the SiH₂Cl₂ adsorption complex on clean Ni(100) (undissociated, 1.04 molecules/nm²) was studied in r2SCAN+rVV10 (remark: at best metastable, as a reacted form is lower in r2SCAN+rVV10), where its shortest bond from adsorbate Cl to surface Ni equals 2.39 Å, its largest change in Si-Cl bond length on adsorption equals 0.029 Å and its largest change in Si-H bond length on adsorption equals 0.004 Å.